First-principles data

Q: What does HSE06//r²SCAN+rVV10 give for chlorine-modified α-Al₂O₃(11̄02) (0.8 O/nm² of the bare surface replaced, each by 2 Cl) (surface unit cell of 1.22 nm²)?
A: The energy of the highest occupied electronic state in the slab's upper half, with the vacuum level at zero is -7.64 eV and the conduction band edge of the slab's upper half on the absolute (vacuum) scale is -2.13 eV.

Task: estimate the HSE06//r²SCAN+rVV10 result for F-exchanged Ge(100)-(2×1):Cl (one Cl per dimer atom) with 4.7 Cl per nm² converted to F (surface unit cell of 1.28 nm²) (remark: r2SCAN+rVV10 missed its lab check on level shifts).
Answer: energy of the highest occupied electronic state in the slab's upper half, with the vacuum level at zero -7.25 eV and conduction band edge of the slab's upper half on the absolute (vacuum) scale -5.55 eV

Q: What does HSE06//r²SCAN+rVV10 give for initially bare GaN(10-10), after replacing 2.0 N per nm² by 3 F each (0.99 nm² cell)?
A: The energy of the highest occupied electronic state in the slab's upper half, with the vacuum level at zero is -8.90 eV and the conduction band edge of the slab's upper half on the absolute (vacuum) scale is -5.02 eV.

Q: What does HSE06//r²SCAN+rVV10 give for the (0001) face of hexagonal La₂O₃, initially bare, after each of 1.7 O per nm² is replaced by 2 Br (surface unit cell of 1.20 nm²)?
A: The energy of the highest occupied electronic state in the slab's upper half, with the vacuum level at zero is -7.59 eV and the conduction band edge of the slab's upper half on the absolute (vacuum) scale is -2.48 eV.

Task: estimate the r²SCAN+rVV10 result for initially bare amorphous-phase InGaZnO₄ with 7.7 × 10¹⁴ S atoms/cm² incorporated in place of O (surface unit cell of 1.16 nm²) (remark: a rebuilt layer, which a real surface needn't reach; one patch of a glass that a learned potential made; the slab may be too thin).
Answer: energy of the highest occupied electronic state in the slab's upper half, with the vacuum level at zero -7.02 eV and conduction band edge of the slab's upper half on the absolute (vacuum) scale -4.83 eV

Q: What does r²SCAN+rVV10 give for a structurally rearranged, initially clean (001) face of monoclinic ZrO₂ that has adsorbed 2.8 HCl molecules per square nanometer (surface unit cell of 1.07 nm²) (remark: a rebuilt layer, which a real surface needn't reach)?
A: The energy of the highest occupied electronic state in the slab's upper half, with the vacuum level at zero is -7.94 eV and the conduction band edge of the slab's upper half on the absolute (vacuum) scale is -3.47 eV.

Q: What does HSE06//r²SCAN+rVV10 give for the initially bare (110) surface of rutile SnO₂ after exchanging 1.6 oxygen atoms per square nanometer for 2 fluorine atoms apiece (surface unit cell of 1.29 nm²) (remark: sensitive to the slab's thickness)?
A: The energy of the highest occupied electronic state in the slab's upper half, with the vacuum level at zero is -9.34 eV and the conduction band edge of the slab's upper half on the absolute (vacuum) scale is -6.77 eV.

Task: estimate the r²SCAN+rVV10 result for AlN(0001) with 75% of the surface Al atoms terminated by NH₂ and 25% by NH₃, after adsorption of 8.0 HCl/nm² (surface unit cell of 1.00 nm²) (remark: the polar slab has an unscreened field).
Answer: energy of the highest occupied electronic state in the slab's upper half, with the vacuum level at zero -6.23 eV

Task: estimate the HSE06//r²SCAN+rVV10 result for originally adsorbate-free Si(111) in the (2×2) adatom/rest-atom reconstruction, with 10.4 I nm⁻² added by adsorption (surface unit cell of 1.53 nm²) (remark: a rebuilt layer, which a real surface needn't reach; r2SCAN+rVV10 missed its lab check on level shifts).
Answer: energy of the highest occupied electronic state in the slab's upper half, with the vacuum level at zero -5.31 eV and conduction band edge of the slab's upper half on the absolute (vacuum) scale -4.76 eV

Q: What does r²SCAN+rVV10 give for a reconstructed alpha-cristobalite SiO₂(101) slab with NH₂, 2.5 NH₂ per nm² swapped for F (surface unit cell of 1.63 nm²) (remark: the surface is metastable, as it has a lower form)?
A: The energy of the highest occupied electronic state in the slab's upper half, with the vacuum level at zero is -6.61 eV and the conduction band edge of the slab's upper half on the absolute (vacuum) scale is -1.18 eV.

Q: What does HSE06//r²SCAN+rVV10 give for the 4H-SiC(0001̄) surface with every top C atom bearing one H, once 6.1 H/nm² have been adsorbed (surface unit cell of 0.98 nm²) (remark: a rebuilt layer, which a real surface needn't reach; on the hexagonally stacked one of this polytype's two terraces; r2SCAN+rVV10 missed its lab check on level shifts)?
A: The energy of the highest occupied electronic state in the slab's upper half, with the vacuum level at zero is -4.89 eV and the conduction band edge of the slab's upper half on the absolute (vacuum) scale is -1.39 eV.

Q: What does r²SCAN+rVV10 give for SrTiO₃(001) (tetragonal, TiO₂-terminated), bare before adsorption of 7.4 HF per nm² (surface unit cell of 1.21 nm²) (remark: a rebuilt layer, which a real surface needn't reach)?
A: The energy of the highest occupied electronic state in the slab's upper half, with the vacuum level at zero is -6.45 eV and the conduction band edge of the slab's upper half on the absolute (vacuum) scale is -4.01 eV.

Task: estimate the r²SCAN+rVV10 result for HCl/hydroxylated Y₂O₃(111) (bixbyite, 2.1 HCl per nm² adsorbed on a surface with 3.1 bridging OH per nm²) (surface unit cell of 1.94 nm²) (remark: a rebuilt layer, which a real surface needn't reach).
Answer: energy of the highest occupied electronic state in the slab's upper half, with the vacuum level at zero -5.46 eV and conduction band edge of the slab's upper half on the absolute (vacuum) scale -1.26 eV

Q: What does r²SCAN+rVV10 give for HBr-adsorbed GaAs(110) (surface density 6.7 HBr nm⁻², no preadsorbed species) (surface unit cell of 1.35 nm²) (remark: a rebuilt layer, which a real surface needn't reach; this method missed its lab check on level shifts)?
A: The energy of the highest occupied electronic state in the slab's upper half, with the vacuum level at zero is -4.78 eV and the conduction band edge of the slab's upper half on the absolute (vacuum) scale is -3.15 eV.

Q: What does HSE06//r²SCAN+rVV10 give for bare rutile GeO2(110) (1.07 nm² cell) (remark: sensitive to the slab's thickness)?
A: The energy of the highest occupied electronic state in the slab's upper half, with the vacuum level at zero is -9.13 eV and the conduction band edge of the slab's upper half on the absolute (vacuum) scale is -5.65 eV.